Computed values

Task: estimate the DD-r²SCAN result for a substitutional Na impurity at the Ca site (Na_Ca) in fluorite CaF₂ (net spin 1 μB at charge 0 and 0 μB at charge -1) (remark: such values missed their lab check).
Answer: PL FWHM (0 K, electron capture, initial charge 0) 1.05 eV

Q: What does r²SCAN ΔSCF give for the complex formed by a substitutional Sn impurity at the Hf site and a substitutional Ta impurity at the Hf site (Sn_Hf–Ta_Hf) in monoclinic HfO₂ in P2₁/c (charge -1, atom: Ta with 7 O at 1.90 to 2.19 Å, part of the defect) (remark: such values missed their lab check, which had only other elements; the frozen core may make Ta's shifts 10 to 20% too large)?
A: The initial-state component of the Ta 4f XPS chemical shift, referenced to tantalum substituting for hafnium in the +1 charge state is -0.84 eV.

Q: What does ωB97M-V/SMD//B3LYP-D4 give for NH₄⁺-assisted Ge–Si cleavage by aqueous HF₂⁻ in the GeH₃-SiH₃ model of SiGe (3 further explicit waters, etchant at 1 mol/L, its parts already together, direct path with no adduct) (remark: this method missed its lab check)?
A: The free energy of the pre-reaction complex with respect to the isolated reactants at 25 °C is 32.0 kJ/mol, the Gibbs energy of activation Δ‡G at 25 °C referenced to the separated reactants (Ge–F bond making, Ge–Si bond breaking, hydrogen transfer) is 161.5 kJ/mol and the Gibbs free energy change from the separated reactants to the product complex at 25 °C is 12.5 kJ/mol.

Task: estimate the PBEsol result for one adsorbed vanadium atom on a dimerized Si(100)-(2×1) surface whose dimer atoms each carry a single chlorine atom (remark: the same calculation in r2SCAN+rVV10 missed its lab check on barriers; the adatom is metastable, as it's lower once it enters or rearranges the surface; it may sink or react before it hops).
Answer: activation energy for adatom hopping along the easiest direction 0.879 eV

Q: What does PBEsol on HSE06 geometries give for Cl on C's site next to Sc on Si's site in 4H-SiC in P63mc (4H polytype, charge -1, spin 1/2, on the hexagonal site of C and the quasi-cubic site of Si, about C1 symmetry, nucleus: C with 4 Si at 1.83 to 1.90 Å, 1.83 Å from the atom with the most spin)?
A: The ¹³C Fermi contact term a is 26.6 MHz, the ¹³C anisotropic hyperfine parameter b (A∥ = a + 2b) is 1.57 MHz and the integrated spin magnetization in the atom's Voronoi volume is 0.029 electrons.

Q: What does PBEsol ΔSCF on r²SCAN+rVV10 geometries give for an O atom (bonded to C and Zr; one of 4 alike) of intact adsorbed Zr(OMe)4 on hydroxylated (0001) surface of α-Al₂O₃ with a bridging OH density of 15.3 nm⁻² (coverage 0.73 per nm²) (remark: its lab check passed, but had no case like this)?
A: The O 1s binding energy (referenced to the vacuum level of the adsorbate-free surface, calibrated to one measured line) is 534.97 eV and the binding energy offset of the oxygen 1s photoemission peak from the substrate's own peak is 0.63 eV.

Q: What does PBEsol ΔSCF on r²SCAN+rVV10 geometries give for a C atom (in a molecule with no bond to the surface; bonded to 3 H and C; one of 4 alike) of intact adsorbed Ni(acac)2 on α-cristobalite SiO2(101) with 4.9 single silanols per nm² (coverage 0.61 per nm²) (remark: not checked against measurements)?
A: The core-level C 1s binding-energy shift (relative to C bonded to 3 H and C in gaseous Ni(acac)2) is 0.21 eV.

Task: estimate the r²SCAN+rVV10//rev-vdW-DF2 result for NO adsorbed on Ru(0001) precovered with 1.3 hfac per nm² (1.59 nm² cell, hfac: hexafluoroacetylacetonate) (remark: the same calculation in rev-vdW-DF2 missed its lab check on clean surfaces).
Answer: surface binding energy of the adsorbate, E_b (negative if bound) -2.94 eV

Task: estimate the r²SCAN ΔSCF result for the complex formed by a substitutional Ti impurity at the Hf site and a H interstitial (Ti_Hf–Hᵢ) in zircon-type HfSiO₄ (charge +1, atom: Ti with 8 O at 1.91 to 2.33 Å, part of the defect) (remark: such values missed their lab check, which had only other elements).
Answer: Ti 2p binding energy minus that of titanium substituting for hafnium in charge state 0 0.35 eV, initial-state component of the Ti 2p XPS chemical shift, referenced to titanium substituting for hafnium in the 0 charge state 0.36 eV and final-state contribution to the Ti 2p core-level shift relative to Ti on the Hf site in charge state 0 -0.01 eV

Task: estimate the r²SCAN with HSE06 band edges result for a substitutional Ir impurity at the Zn site (Ir_Zn) in Zn₄SeS₃ in P4̄3m (an ordered alloy, in the growth that favours it most, with chemical potentials relative to the elements of 0 eV for Ir and -1.08 eV for Zn) (remark: not checked against measurements).
Answer: formation energy (charge +2, Fermi level at VBM) 1.08 eV, formation energy (charge +1, Fermi level at VBM) 1.53 eV, formation energy (charge 0, Fermi level at VBM) 2.54 eV, formation energy (charge -1, Fermi level at VBM) 4.87 eV, formation energy (charge -2, Fermi level at VBM) 7.72 eV and formation energy (charge -3, Fermi level at VBM) 11.24 eV

Q: What does HSE06 on r²SCAN geometries give for S substituting for P at the P core of a 30° Shockley partial in GaP in F4̄3m (Burgers vector 1/6⟨112⟩, line along ⟨110⟩, glide plane (111), core structure: glide set, with its core atoms paired along the line, one defect per 15.4 Å of line) (remark: the same calculation in r2SCAN missed its lab check in Si; includes the potential of a charged line, which depends on the cell)?
A: The segregation energy from the bulk (charge state +1) to the dislocation core (charge state -1), Fermi level at mid-gap, sign chosen so that positive means attraction is 0.92 eV and the defect–dislocation interaction energy at defect charge q = +1, with attraction counted as positive is -0.02 eV.

Task: estimate the HISS result for interstitial Cl in loosely packed, low-density amorphous InGaZnO₄ (4.75 g/cm³) (Fermi level at the conduction band minimum, against ½Cl2) (remark: a learned potential made the glass; not checked against measurements).
Answer: standard deviation of the site-dependent formation energy for the charge state q = -1 0.27 eV

Task: estimate the HISS result for vanadium (V, which isn't a vacancy) on Y's site in cubic Y2O3 in Ia-3 (on the Y site with 6 O neighbours at a mean 2.28 Å, net spin 1 μB at charge +3 and 0 μB at charge +2) (remark: such values missed their lab check).
Answer: photon energy of vertical emission on electron capture at charge +3, if radiative 4.13 eV

Task: estimate the binary-encounter-Bethe (BEB) theory on G0W0 levels//ωB97X-D3(BJ) result for gaseous ReO3H (name: hydridotrioxorhenium) (remark: not checked against measurements).
Answer: Maxwellian EII rate coefficient at kT_e = 2 eV 6.7e-17 m³/s, Maxwellian EII rate coefficient at kT_e = 3 eV 8.5e-16 m³/s, Maxwellian EII rate coefficient at kT_e = 5 eV 7.6e-15 m³/s and Maxwellian EII rate coefficient at kT_e = 10 eV 4.9e-14 m³/s

Task: estimate the r2SCAN result for an In atom (bonded to 5 O; 2.96 Å from the defect) at an O vacancy with one H 3.1 Å away (charge -1; as H on metal; the missing O was bonded to 2 Ga and 1 Zn; the metals nearest to the vacant site are In at 1.8 Å, Zn at 2.1 Å, Ga at 2.7 Å, In at 3.0 Å and Ga at 3.1 Å) in a-InGaZnO (In:Ga:Zn = 1:1:2) (remark: such values missed their lab check, which had only other elements; a learned potential made the glass; it may ionize in a larger cell; metals trap two of the electrons, and in HSE06 such forms are almost never as stable as charge +1; the sign means little, as η is near 1).
Answer: indium-115 quadrupolar coupling C_Q -234 MHz and quadrupolar asymmetry parameter η_Q 0.91

Q: What does r2SCAN give for Zn₂SnO₄ (P₄₁₂₂) with Sb at 1.5×10²¹ cm⁻³ on 12.5% of Sn sites (periodic array of neutral dopants, at the undoped r2SCAN lattice, no spin-orbit coupling) (remark: the same calculation in HSE06 missed its lab check; the Fermi level is uncertain)?
A: The Fermi energy measured from the top of the valence band is 3.265 eV and the blue shift of the absorption edge is 1.254 eV.

Q: What does r2SCAN give for the recoil ejection of F from the surface of clean Ge(100)-p(2×2) buckled-dimer surface after addition of 12.5 F atoms per nm² (kick along the outward normal to the F atom, which has 1 F-Ge bond to the surface and is outermost, 1.28 nm² cell at 0 K)?
A: The pre-recoil F–Ge bond distance between the kicked species and the surface is 1.73 Å and the QTAIM charge of the kicked F atom prior to the kick is -0.63 e.

Q: What does HSE06 ΔSCF on r²SCAN+rVV10 geometries give for a surface Zr atom (bonded to 6 O, and to O of the adsorbate; 1.2 Å below the adsorbate-free surface's top heavy atom) beside intact adsorbed benzaldehyde on ZrO₂(1̄11) (monoclinic, hydroxylated, bridging OH at 4.5 nm⁻²) (coverage 0.75 per nm²) (remark: its lab check passed, but had no case like this; its calibration, in a metal, may not carry over; a bond of the surface opens; less sure for a transition metal in a compound)?
A: The Zr 3d5/2 binding energy (referenced to the vacuum level of the adsorbate-free surface, calibrated to one measured line) is 186.32 eV.

Task: estimate the HSE06 on r²SCAN geometries result for an O atom (bonded to 2 Ga and 1 Zn; 3.43 Å from the defect) at interstitial H (charge -1; as a hydroxyl; nearest metals Ga at 2.5 Å, Ga at 2.6 Å, Ga at 2.6 Å, In at 2.8 Å and In at 2.8 Å) in a-InGaZnO (In:Ga:Zn = 3:2:1) (remark: such values missed their lab check; a learned potential made the glass; it may ionize in a larger cell; metals trap two of the electrons, and in HSE06 such forms are almost never as stable as charge +1; includes a lasting rearrangement of the glass; the sign means little, as η is near 1).
Answer: ¹⁷O quadrupolar coupling constant C_Q 4.92 MHz

Q: What does RPBE give for 6-atom Zn nucleus on a Ti(0001) substrate (unreacted with the surface) (remark: the same calculation in r2SCAN+rVV10 missed its lab check; a larger cell may hold a lower, longer shape; the slab's magnetism may be an artefact)?
A: The energy change on going from the flat-lying to the heaped or upright form is 0.65 eV.

Task: estimate the LAK with a full core hole on r²SCAN geometries result for an O atom (neighbours Ga at 1.86 Å (which has 5 O), Zn at 1.87 Å (4 O), Zn at 1.91 Å (4 O); 2.98 Å from the defect) at an O vacancy (charge +2; the missing O was bonded to 1 Ga and 3 Zn; nearest metals Zn at 1.7 Å, Ga at 2.3 Å, Ga at 2.6 Å, Zn at 2.8 Å and Zn at 2.8 Å) in a-InGaZnO (In:Ga:Zn = 1:3:6) (remark: such values missed their lab check; a learned potential made the glass; includes a lasting rearrangement of the glass).
Answer: O K-edge onset energy relative to that of the same atom in the defect-free cell -0.53 eV and O K-edge absorption centroid shift relative to the same atom without the defect 0.26 eV

Q: What does PBEsol on HSE06 geometries give for an O vacancy (charge +2; 2.7 Å into the amorphous SiO2 from the interface at the Si face (0001) of 4H-SiC; nearest its centre are Si at 1.3 Å, Si at 1.4 Å and O at 2.3 Å) in a stack of SiO₂ on the basal planes of 4H-SiC (remark: atoms' shifts narrowly missed their lab check; one small model of the interface)?
A: The initial-state shift in the 2p binding energy of one silicon atom caused by the defect centered 1.3 Å away is 0.29 eV, the initial-state shift in the 2p binding energy of one silicon atom caused by the defect centered 1.4 Å away is 0.23 eV, the defect-induced O 1s core-level binding energy shift (initial-state approximation, single atom at 2.3 Å from the defect centre, 3rd highest in value of 3 groups there) is 0.46 eV, the defect-induced chemical shift of the oxygen 1s binding energy (initial state, one atom, 2nd highest value among 3 environments at 2.3 Å from the defect centre) is 0.52 eV, the defect-induced chemical shift of the oxygen 1s binding energy (initial state, one atom, highest value among 3 environments at 2.3 Å from the defect centre) is 0.65 eV and the defect-induced initial-state O 1s binding-energy shift averaged over 2 atoms 2.5 Å from the defect center is 0.36 eV.

Q: What does LAK on r²SCAN geometries give for heavily doped GaP (F-43m) with 1.56% substitution of P by Si ([Si] = 3.9×10²⁰ cm⁻³) (periodic array of neutral dopants, at the undoped r2SCAN lattice, no spin-orbit coupling) (remark: not checked against measurements)?
A: The hole Fermi energy (E_v − E_F) with the acceptors replaced by host atoms and their holes compensated by jellium is 0.131 eV.

Q: What does CCSD(T)//ωB97X-D3(BJ) give for the gas-phase dissociative ionization e⁻ + SiEt4 → SiEt3 + C2H5⁺ + 2 e⁻ (remark: not checked against measurements)?
A: The thermochemical onset at 0 K is 11.87 eV.

Q: What does rev-vdW-DF2 give for Al(N(CH3)2)Cp adsorbed on Al-terminated NiAl(100) (remark: this method missed its lab check; an adsorbate's ring lies on the surface, and has nearly left its metal)?
A: The formation energy (reference phases: Al(s), CH₄(g), NH₃(g), H₂(g)) is 4.38 eV.

Q: What does RPBE on rescaled r²SCAN geometries give for a free-standing 1.57 nm diameter [110] nanowire of TaP in I41md (58 atoms per repeat, as Ta29P29) (remark: not checked against measurements; partly reconstructed from the ideal cut)?
A: The energy per atom relative to the bulk crystal at 0 K is 0.552 eV per atom and the excess energy per unit nominal surface area at 0 K is 2.17 J/m².

Q: What does rev-vdW-DF2 give for the band of the antisymmetric C-H stretch of CH3 bonded to Si (6 modes per cell) at the reacting site after the step O-H* + SiMe3(NMe2) → O-SiMe3* + HNMe2 on β-Si3N4(0001) with 6.0 OH and 6.0 NH per nm² (1.5 nm² cell) (remark: the product may have lower forms)?
A: The avg. bond length (stretching bonds) is 1.103 Å.

Task: estimate the r²SCAN+rVV10 on rescaled rev-vdW-DF2 geometries result for Nb in place of one Si atom 3.8 Å below the Co/Si-terminated CoSi2(110) surface (remark: the same calculation in rev-vdW-DF2 missed its lab check on pure metals).
Answer: formation energy of substitutional Nb on the Si site (referenced to the elemental solids) 0.58 eV

Task: estimate the LAK on r²SCAN geometries result for the nearest metal to an H on metal at an O vacancy holding two H (charge 0) in a-GaZnO (Ga:Zn = 5:1) (remark: such values missed their lab check; a learned potential made the glass; some sites include a lasting rearrangement of the glass).
Answer: mean absolute value of the quadrupole coupling C_Q of ⁷¹Ga at the 6 sites bonded to 4 O atoms and 1 H atoms 19.3 MHz

Q: What does DD-PBE0 on HSE06 geometries give for Li on Ga's site next to Ti on Ga's site in β-Ga2O3 in C2/m (charge +1, spin 1, on the Ga site with 4 O at a mean 1.84 Å and the Ga site with 6 O at a mean 2.00 Å, about C1 symmetry, nucleus: O with 3 Ga at 1.85 to 2.01 Å, 3.93 Å from the atom with the most spin)?
A: The isotropic ¹⁷O HFCC is -21.2 MHz, the uniaxial hyperfine constant b of the oxygen-17 nucleus (A∥ = a + 2b) is -13.8 MHz, the ¹⁷O quadrupolar coupling constant C_Q is 2.81 MHz and the integrated spin magnetization in the atom's Voronoi volume is 0.157 electrons.

Task: estimate the r²SCAN+rVV10 result for the ligand transfer F* + TiCl4 → Cl* + TiFCl3, which hands Cl to a top Sn atom (originally bonded to 6 F; already with 2 Cl in place of as many F) on SnF₄ surface with (001) orientation (1.65 nm² cell).
Answer: bond length of the newly formed Cl–Sn bond in the product state 2.49 Å

Task: estimate the RPBE at r²SCAN's lattice result for Ga on Al's site next to O on N's site in wurtzite AlN in P63mc (charge -1, C1 but nearly Cs symmetry, atom: the defect's O, with 3 Al as neighbours).
Answer: highest local vibrational mode (LVM) frequency with only this atom allowed to move 652 cm^-1